- LaCN₂Cl in P2₁/m, #11: PBEsol theoretical minimum direct energy gap 3.623 eV
- Al₂LaGe₂ in P3̄m1, #164, In replacing Ge, substitution level 1/12: PBE a 4.353 angstrom, unit-cell parameter c 7.064 angstrom, average distance from the dopant site to its 4 nearest neighbors 2.704 angstrom, atomic volume change ΔΩ/Ω0 1.491 %
- ZnHgSSe in P3m1, #156: r2SCAN a 4.087 angstrom, unit-cell parameter c 6.738 angstrom
- LaCaNaI₆ in P312, #149, (112̄0) slab, 4.0 Å thick: PBE VBM depth below vacuum 6.0 eV
- Sn₂ZnMgO₆ in R3, #146, Bi replacing Zn, substitution level 1/4: PBE (remark: doubtful: it includes the strain energy of another functional's geometry) substitution energy E_sub 2.3 eV
- PdRuSi in P-62m: PBE theoretical electronic band gap 0.0 eV
- AlIr, thin (110)-oriented layer, approximately 11 Å thick, with W on the outermost Al sites: PBEsol WF 5.0 eV
- Hg₃CdTe₄ in P4̄3m, #215: PBEsol+D3 (remark: doubtful: it includes the strain energy of another functional's geometry) alloy formation enthalpy from the F4̄3m parent compounds CdTe and HgTe 3.640 meV per atom
- CoRuSi₄ in C2/m, #12, (110) slab, 10.7 Å thick: r2SCAN (remark: doubtful: it includes the strain energy of another functional's geometry) surface energy per unit area 1.9 J m-2
- AlGaNiRu in P4mm, #99, (110) slab, 6.3 Å thick: PBEsol DOS within ~0.2 eV of EF 0.545 states/eV per atom
- Ga₂In₂Se₃Te in P3m1, #156, neutral missing Te atom, 32-site supercell, all Δμ = 0 relative to the elemental phases: PBE+D3 (remark: doubtful: it includes the strain energy of another functional's geometry) defect formation energy 0.8 eV
- luzonite-type GaIn₃As₄ in P4̄3m, #215: LDA heat of formation -0.2 eV per atom